DFT results

crystal  space group  case  theory  remark  binding energy to the dislocation in charge state +2 (positive = attractive) [eV]
SiC  F-43m  S on C's site at the Si core of the 30° Shockley partial, Burgers vector 1/6⟨112⟩, line along ⟨110⟩, glide plane (111), core structure: glide set, with its core atoms paired along the line, one defect per 12.3 Å of line  dielectric-dependent r²SCAN hybrid on r²SCAN geometries  the same calculation in r2SCAN missed its lab check in Si  0.82